a-InGaZnO (In:Ga:Zn = 10:1:1), O atom (bonded to 4 In; 3.23 Å from the defect) at interstitial H (charge -1; as H on metal; nearest metals In at 1.9 Å, In at 2.2 Å, In at 2.5 Å, In at 3.4 Å and In at 3.6 Å) | LAK on r2SCAN geometries (remark: such values missed their lab check; a learned potential made the glass; usually not the lowest form at this charge; includes a lasting rearrangement of the glass) | electric quadrupole coupling constant C_Q of the O-17 nucleus: 1.67 MHz
gaseous AlHPh, name: hydrido(phenyl)aluminium | ωB97M-V//ωB97X-D3(BJ) | E(cation, optimized) − E(cation, neutral geometry): -0.87 eV | energy of the optimised anion relative to the vertically formed anion: -0.39 eV
CH$_2$F$_2$ on unpassivated RuAl(110), non-dissociative adsorption, θ = 1.00 nm⁻² | rev-vdW-DF2 (remark: the same calculation in r2SCAN+rVV10 missed its lab check) | adsorbate binding energy E$_b$ (more negative = stronger binding): -0.21 eV
cubic NiAl (nickel monoaluminide) in Pm$\bar{3}$m, aluminum atoms randomly occupying nickel lattice sites, mean over directions with stationary atoms, defect-to-lattice-site ratio 11.8:100, or 24% of the nickel positions | PBEsol + Kubo-Greenwood (remark: not checked against measurements; a cell changed shape, which a film might not allow) | ρ$_{res}$: 42.4 μΩ-cm | ratio of residual resistivity ρ$_0$ to defect content: 3.6 μΩ cm per % of sites
amorphous InGaZnO4 (cooled at 3 K/ps), O atom (bonded to 1 In, 1 Ga and 2 Zn; 3.22 Å from the defect) at an O vacancy holding one H (charge +1; as H on metal; the missing O was bonded to 1 In, 1 Ga and 2 Zn; nearest metals Zn at 1.8 Å, In at 2.2 Å, Zn at 2.3 Å, Zn at 3.0 Å and Ga at 3.1 Å) | LAK on r2SCAN geometries (remark: such values missed their lab check; a learned potential made the glass) | electric quadrupole coupling constant C_Q of the O-17 nucleus: 2.22 MHz
magnesium- and hafnium-codoped wurtzite AlN, with 12.5% and 12.5% of cation sites occupied, respectively, zero stress, one Al$_{36}$Mg$_6$Hf$_6$N$_{48}$ SQS supercell, coherent switching path through the planar layered-hexagonal structure | r2SCAN+rVV10 (remark: this method missed its lab check; real films switch at far lower fields) | E$_c$ (intrinsic, max. path slope, forward): 16.7 MV/cm | intrinsic coercive field for backward switching, from the steepest slope of the energy path: 16.9 MV/cm
monoclinic B$_4$C (tetraboron carbide) in Cm, nitrogen replacing carbon (N$_{\mathrm{C}}$), Wyckoff 2a site, 4-fold coordinated by B, mean neighbour distance 1.56 Å | HSE (remark: this method missed its lab check) | highest stable charge state: 1 e | lower end of the stable charge-state range: -1 e
antipolar Pbca phase of ZrO$_2$ with 12.5% of the cations replaced by Ce, layer by layer, in adjacent cation planes normal to the b axis of the ferroelectric phase, Zr$_{28}$Ce$_4$O$_{64}$ supercell, cell shape and volume relaxed to zero stress | LDA (remark: not checked against measurements) | total energy difference with respect to the polar Pca2_1 polymorph: -4.8 meV per formula unit